Calculated properties

rev-vdW-DF2 gives the band of the torsion of OH bonded to Si (mixed with the Si-O stretch of OH bonded to Hf and Si; bend of OH bonded to Hf; one mode per cell) at the reacting site before the step O-HfCl2(OH)* + H2O → O-HfCl(OH)2* + HCl (earlier: HfCl4 binds at O-H and loses Cl as HCl, then H2O replaces the grafted group's Cl with OH, releasing HCl) on α-cristobalite SiO2(101) with 4.9 single silanols per nm² (1.6 nm² cell) (remark: such values missed their lab check in r2SCAN+rVV10) a harmonic vibrational wavenumber ν̃ of 791 1/cm.
DFT (r2SCAN) predicts that an O atom (bonded to 1 In and 2 Ga; 3.55 Å from the defect) at an O vacancy (charge 0; the missing O was bonded to 1 In and 2 Ga; nearest metals Ga at 1.3 Å, Ga at 1.4 Å, In at 2.6 Å, Ga at 3.3 Å and In at 3.7 Å) in In-Ga-O in the amorphous phase (In:Ga at. ratio 1:5) (remark: such values missed their lab check; a learned potential made the glass) has a C_Q (e²qQ/h) of ¹⁷O of 4.07 MHz and an asymmetry parameter of the nuclear quadrupole interaction of 0.73.
DFT (r2SCAN) gives Hf (P6₃/mmc) (under [21̄1̄0] uniaxial tensile stress) a strain energy at 1% tensile strain of 1.1 meV/atom, a strain energy at 2.5% tensile strain of 6.3 meV/atom, a strain energy at 5% tensile strain of 23.0 meV/atom, a strain energy at 6.2% tensile strain of 33.9 meV/atom, a strain energy at 6.9% tensile strain of 40.2 meV/atom and a strain energy at 7.5% tensile strain of 45.3 meV/atom.
HISS + one-dimensional multiphonon theory with HSE06 coupling predicts that a beryllium vacancy defect (VBe) in wurtzite BeO (P6₃mc) (overall spin moment 1 μB when the defect charge is -1, 0 μB when it is -2) (remark: from an extrapolated curve; other routes probably dominate; such values missed their lab check badly, and real capture can be far faster) has a direct multiphonon hole capture cross-section at 300 K, charge state -2 of 2.7e-17 cm².